DFT results

| formula | symmetry | case | theory | remark | result |
|---|---|---|---|---|---|
| organosilicate glass (SiCOH) with CH3/Si = 1 (Si22C22O33H66 model) | - | one Ar atom, transition-state structure in one cell's limiting constriction, whose centre lies 1.87 Å from the nearest atom of the undistorted network, shortest contact 2.63 Å from guest Ar to host H | r2SCAN+rVV10 | the glass is a bond-switching model | Bader charge on Ar -0.01 e; maximum atomic displacement of the glass 1.40 angstrom; E_strain (glass) 0.20 eV |
| EtOH adsorbed on bare Ti(0001) | - | coverage 0.84 per nm², reacted: split into C2H5O (on Ti) and H (on Ti), 1 O-H bond opened | r2SCAN+rVV10 | this method missed its lab check; the slab's magnetism is unchecked; the slab's magnetism is probably much exaggerated; other products may be lower | energy change on reactive adsorption of the gas-phase molecule (negative if exothermic) -3.82 eV |
| amorphous SiO2 with 4.1×10¹⁴ OH/cm² | - | reaction O-H* + HfCp(NMe2)3 → O-Hf(C5H5)(NMe2)2* + HNMe2 (HfCp(NMe2)3 = (cyclopentadienyl)tris(dimethylamido)hafnium) at a full inhibitor layer of pivalic acid (bound by tBuCOOH + OH* → C5H9O2* + H2O; 2.8 per nm²), less one molecule per cell,, 1.45 nm² supercell | optB88-vdW//r2SCAN+rVV10 | not checked against measurements; one patch of a glass that a learned potential made; the separated products may be too high; the slab has a lower form | overall reaction energy, separated reactants to separated products -1.03 eV |
| aqueous-phase deprotonation [Cu(C2H7NO)(H2O)4]²⁺ → [Cu(C2H7NO)(OH)(H2O)2]⁺ + H⁺ + H2O | - | ligand, in any protonation state: ethanolamine | ωB97M-V/SMD//B3LYP-D4 with no outer waters and a literature proton hydration energy | this method missed its lab check; the method's mean absolute error on like measurements is 4.1 log units | −log₁₀ K_a (T = 25 °C) 5.2; standard Gibbs free energy of reaction at 25 °C 29.5 kJ/mol |
| am-InGaZnO4 | - | Zn atom (bonded to 4 O; 3.40 Å from the defect) at interstitial H (charge -1; as H on metal; nearest metals Ga at 1.6 Å, Ga at 2.1 Å, Zn at 3.3 Å, In at 3.3 Å and Ga at 3.3 Å) | DFT-r2SCAN | not checked against measurements; a learned potential made the glass; usually not the lowest form at this charge; without the cell's charged background, about 0.2 eV higher per unit of positive charge; with the core hole its sign may differ | Zn 1s binding energy shift in the initial-state approximation, relative to the Zn mean in the pristine film -0.41 eV; ΔE_B(Zn 1s, initial state) with respect to the same site in the defect-free cell -0.04 eV |
| the reaction 2/3 Ru3(CO)12(g) + 3/2 Si2H6(g) → Ru2Si3(s) + 8 CO(g) + 9/2 H2(g) | - | - | rev-vdW-DF2 | this method missed its lab check, putting depositions too far uphill | ΔE_el for the reaction 2.62 eV; free energy of reaction, ΔG_r, at 200 °C and a partial pressure of 1 bar for each gas -4.44 eV; free energy of reaction, ΔG_r, at 300 °C and a partial pressure of 1 bar for each gas -5.77 eV; free energy of reaction, ΔG_r, at 400 °C and a partial pressure of 1 bar for each gas -7.09 eV |
| (2×1)-reconstructed Si(100) surface with each dimer atom capped by one H | - | surface Si atom (bonded to H and 2 Si, and to C of the adsorbate; 0.1 Å above the adsorbate-free surface's top heavy atom; one of 2 alike) beside reacted C2H2 (inserted into a surface Si-Si bond), adsorbed at an areal density of 0.85/nm² | PBEsol ΔSCF on r2SCAN+rVV10 geometries | other products may be lower | Si 2p3/2 core-level binding energy (CLBE, from the surface's pre-adsorption vacuum level, aligned to one measured peak) 104.36 eV; ΔE_B(Si 2p3/2) relative to the substrate line 0.37 eV |
| Mo(OH) on Mo/N-terminated β-Mo2N(001) | - | - | RPBE//rev-vdW-DF2 | the same calculation in rev-vdW-DF2 missed its lab check | energy of formation from Mo(s), H2O(g) and H2(g) 0.61 eV |
| Al(CH3CH(CH2)CH3)Br adsorbed on Al-terminated γ-TiAl(110) | - | - | rev-vdW-DF2 | this method missed its lab check | formation energy w.r.t. Al(s) + HBr(g) + CH4(g) + H2(g) -0.01 eV |
| cristobalite-like GeSe2 | I-42d | Sb on Ge's site, with the pure elements as reservoirs | rev-vdW-DF2 with HSE06 band edges | not checked against measurements | defect formation energy with E_F halfway between the VBM and CBM 0.89 eV; favoured charge state with the Fermi energy at the middle of the band gap -1 e |
| gas-phase reaction Hf(NMe2)(OH)3 → Hf(NMe2)(OH)2 + OH | - | - | a collision-limit estimate on ωB97M-V//PBE0-D3(BJ) | not checked against measurements | log10 k_∞ (s⁻¹), upper bound, 200 °C -42.7; log10 k_∞ (s⁻¹), upper bound, 300 °C -32.3; log10 k_∞ (s⁻¹), upper bound, 400 °C -25.1 |
| the gas-phase ion-pair formation e⁻ + HfCl2(NH2)2 → HfCl2(NH2)⁺ + NH2⁻ + e⁻ | - | - | r2SCAN-D4//ωB97X-D3(BJ) | not checked against measurements | thermodynamic threshold energy at 0 K 11.02 eV |